Computed values

PBEsol ΔSCF on r²SCAN+rVV10 geometries predicts that a surface Mo atom (bonded to 10 Mo, and to F of the adsorbate; 0.1 Å above the adsorbate-free surface's top heavy atom) beside reacted SiMe3F (split into C2H6FSi (on Mo) and CH3 (on Mo)) on pristine Mo(110) (surface coverage 0.89 nm⁻²) (remark: its lab check passed, but had no case like this; other products may be lower) has a core-level Mo 3d5/2 binding energy (from the Fermi level, calibrated to one measured line) of 227.84 eV and a core-level Mo 3d5/2 binding-energy shift (relative to the substrate's own line) of -0.05 eV.